Computed values

PBEsol on HSE06 geometries gives a vacant Ge site in rutile GeO2 (charge 0, spin 1, about Cs symmetry, nucleus: Ge with 6 O at 1.78 to 2.13 Å, 2.83 Å from the atom with the most spin) (remark: a lower, rearranged state exists; the state is in doubt; the ground state is unsure; the sign means little, as η is near 1) a CQ(⁷³Ge) of 17.1 MHz.